rev-vdW-DF2 run on SiH4/PtSi(011) (b < a < c setting, Si-terminated) with 6.3 Cl/nm² preadsorbed, slab area 1.58 × 10⁻¹⁴ cm² per cell (remark: this method missed its lab check on clean surfaces) finished: adsorption energy ΔE_ads (exothermic negative) = -0.18 eV, adsorption energy relative to that on the clean surface (positive = destabilized) = 0.04 eV